When ATS-SiO2 (300 K, 8 bar) (unary CF4 adsorption) is calculated with VASP (rev-vdW-DF2), the barrier for diffusion through the framework is 1.97 RT.